Simulation summary

Compound & System & Theory & Remark & Result \\
\hline
a Si dangling bond (backed by three Si) near the interface of SiO2 on Si0.75Ge0.25(001) strained to Si & 0.8 Å into the Si0.75Ge0.25 from interface 2, total charge 0, reaction: Si-F → bare Si + F in a nearby bond & r2SCAN & one path at one site in one model; the bonds that change differ from those named; a lower spin state wasn't relaxed; not checked against measurements & energy barrier from the initial state to the transition state 2.47 eV \\
oxygen monovacancy in the near-interface region of nitrogen-incorporated SiO₂ on the 4H-SiC polar faces & 0.4 Å into the amorphous SiO2 from interface 1, the Si face, (0001), of 4H-SiC against nitrided SiO2, total charge 0, reaction: Si-Si + NH3 → Si-NH2 + H-Si & r2SCAN+rVV10 & one path at one site in one model; an end point may not be fully relaxed; may include a change elsewhere in the stack; the path dips below its start; not checked against measurements & energy barrier from the initial state to the transition state 0.63 eV; reaction energy ΔE_r (E_FS − E_IS) -0.71 eV \\